First-principles data

crystal, space group, case, method, remark, result
isolated neutral Sn–Hg diatomic system, -, "lowest-energy electronic solution found, classical scattering integral over the repulsive part of the pair potential, energy as ECM", scalar-relativistic ωB97M-V, not checked against measurements, cross section for momentum transfer at an energy of 100 eV 5.87 Å²; cross section for momentum transfer at an energy of 300 eV 3.88 Å²; cross section for momentum transfer at an energy of 1000 eV 2.23 Å²; cross section for momentum transfer at an energy of 3000 eV 1.25 Å²
ZrC, "Fm-3m, no. 225", "hydrogen trapped by the zirconium vacancy, H coordinated to 5 Zr, host C in off-lattice positions", PBEsol on rescaled r²SCAN geometries, "not checked against measurements; the lone vacancy reconstructs, with host C displaced off the lattice sites", "interstitial H–vacancy binding energy without zero-point correction (positive = attractive) 1.65 eV; zero-point-corrected vacancy binding energy E_bind of interstitial H (ZPE from r2SCAN, positive when binding is favorable) 1.80 eV"
α-Si3N4, P31c, "Y on Si's site, on the 6c site with 4 N neighbours at a mean 1.74 Å", r²SCAN with HSE06 band edges, this method missed its lab check on levels, zero-phonon line for electron capture in charge state 0 4.35 eV; Franck-Condon shift dFC for capture of an electron by a center of charge 0 1.56 eV; emission FWHM at 300 K for electron capture in charge state 0 0.83 eV
"otherwise clean Si(001)-2×1, strained by +1.5% in its plane", -, "reaction PH2* → PH* + H* (decomposition of an adsorbed fragment; the group's H moves to a surface Si atom that is two bonds from its site, and its P atom bonds to a surface Si atom that is bonded to its site) at the two atoms of one dimer (Si-PH2 and Si-H), 2.44 nm² cell", transition-state theory on HSE06-D3(BJ)//r²SCAN+rVV10, r2SCAN+rVV10 missed its lab check on barriers; a bare dimer is flat rather than buckled in some state; a spin crossing wasn't calculated; on this stretched face a flat dimer may be lower, log10 k (k in s⁻¹) at 400 °C 5.5; log10 k (k in s⁻¹) at 600 °C 7.1; log10 k (k in s⁻¹) at 800 °C 8.1; log10 k (k in s⁻¹) at 1000 °C 8.8
free-standing (-111) slab of monoclinic (P21/c) HfO2 with 6 cation layers, -, "bare, doped with 1 Si for Hf per 44 Å² cell, dopants in the second cation layer", LDA on r²SCAN+rVV10 geometries, the same calculation in r2SCAN+rVV10 missed its lab check, ΔE_seg of Si from the film centre (favourable if < 0) -0.079 eV per Si
C, "Fd-3m, no. 227", "primary C recoil, PKA coordinated by 4 C, 184-atom supercell, 0 K, recoil direction [-1 -0.48 0.9], 16° from the direction to a bonded neighbor, impact parameter 0.4 Å with the C atom 1.5 Å ahead, single trajectory, PKA energy 56.3 eV", PBEsol on r²SCAN geometries, not checked against measurements, trajectory maximum of E_pot − E_pot(perfect crystal) 43.64 eV
+2 charged peroxide defect (self-trapped holes) in amorphous In2O3, -, -, HSE06 (relaxed in HSE06), "a learned potential made the glass; not checked against measurements, and a related check on crystals missed", standard deviation over sites at the top of the valence band of the effective correlation energy U 0.30 eV
gaseous Al(O2CH), -, name: (formato)aluminium, ωB97X-D3(BJ), -, Al–O distance (center to ligand) 2.032 angstrom; angle O-Al-O 65 deg